First-principles data

Compound, Symmetry, System, Method, Remark, Result
Mn-Rh-In compound MnRh2In, P4/mmm, "point defect Pb_{In}, doped at 1 in 8, biaxially strained by -1% in the (001) plane", PBEsol+DMFT, -, highest long-lived on-site d-electron moment in the paramagnetic (PM) phase 3.924 μB; largest instantaneous d-shell magnetic moment 4.036 μB
Sr2CuO2ClBr (100) surface, I4mm, film 9.8 angstroms in thickness, HSE06, -, calculated electronic band gap 0.00 eV
Ca-Y-Pt compound CaYPt2, P4/mmm, "neutral point defect v_{Pt}, relative to the pure elements, supercell of 32 atoms", r²SCAN+SOC, doubtful: it includes the strain energy of another functional's geometry, formation enthalpy 1.68 eV
In2TeMoO8, Cmmm, "(010) surface, 6.9 Å film", HSE06, -, ionization potential 6.18 eV
potassium silver fluoride KAg3F6, Cmmm, -, r2SCAN, -, DOS within ~0.4 eV of EF 0.406 states/eV per atom
BiIn3Sb2Te9, Cm, -, r²SCAN+D3(BJ), -, calculated smallest direct gap 0.440 eV
yttrium sulfide YS2, C2/m, "(010) facet, film 8.5 angstroms in thickness", PET-OMat-S (machine-learned potential), -, surface energy σ 0.65 J/m2
barium ruthenium vanadium oxide BaRuV2O8, P-3m1, -, r2SCAN, -, DOS within ~0.4 eV of EF 0.202 states/eV per atom; spin polarization near the Fermi level -97.37 %; maximum site-projected spin moment 1.215 μB